Simulation summary

Be1 Mg1 Te2 in I-42d | derived from HSE06, and from the study of doping limits (r2SCAN+rVV10, against HSE06's band edges) | doping-limit window width: 2.58 eV